According to r2SCAN, Mg substituting for Al (site 2 of 3) in InAl6N7 (Imm2) (8.33% Mg) has a unit-cell parameter a of 3.136 Å, a unit-cell parameter b of 22.29 Å, a c-axis length of 4.502 Å, a mean dopant-site bond length (CN = 4) of 2.053 Å and a lattice volume change on a per-atom basis of 1.704 %.
According to r2SCAN+D3(BJ), ordered Zr₀.₅Ti₀.₅S₂ (P2/m) has a unit-cell parameter a of 5.752 Å, a unit-cell parameter b of 3.543 Å, a c-axis length of 6.139 Å, a ρ of 3.548 g/cm³, an average nearest-neighbor distance ⟨d_NN⟩ of 2.457 Å and a S–neighbour distance averaged over the 3 closest atoms of 2.492 Å.